First-principles data

With HSE06, we obtain for O_i in bixbyite indium oxide (#206) (charge -1, spin 1/2, about C1 symmetry, nucleus: In with 7 O at 2.15 to 2.33 Å, 2.15 Å from the atom with the most spin) (remark: this charge is never the stable one; the isotropic part lacks core polarization) a ¹¹⁵In HFC tensor principal value closest to zero of -165 MHz, a principal ¹¹⁵In hyperfine coupling constant of intermediate magnitude of -169 MHz and a ¹¹⁵In HFC tensor principal value of greatest magnitude of -178 MHz. Calculations on Si on Ga's site next to a vacancy of In in InGaZnO4 (P2/m) (Ga and Zn ordered in rows, charge -1, spin 1/2, on the In site with 6 O at a mean 2.19 Å, about C1 symmetry, nucleus: In with 6 O at 2.14 to 2.24 Å, 5.06 Å from the atom with the most spin) with HSE06 (remark: the isotropic part lacks core polarization) yield a ¹¹⁵In HFC tensor principal value closest to zero of -4.61 MHz, a principal ¹¹⁵In hyperfine coupling constant of intermediate magnitude of -5.31 MHz and a ¹¹⁵In HFC tensor principal value of greatest magnitude of -5.46 MHz. With HSE06, we obtain for a vacancy of In in zinc-blende InP (F-43m) (charge 0, spin 1/2, about Cs symmetry, nucleus: In with 4 P at 2.55 to 2.56 Å, 4.33 Å from the atom with the most spin) (remark: a lower, rearranged state exists; the state is in doubt; the isotropic part lacks core polarization) a ¹¹⁵In HFC tensor principal value closest to zero of 140 MHz, a principal ¹¹⁵In hyperfine coupling constant of intermediate magnitude of 142 MHz and a ¹¹⁵In HFC tensor principal value of greatest magnitude of 159 MHz.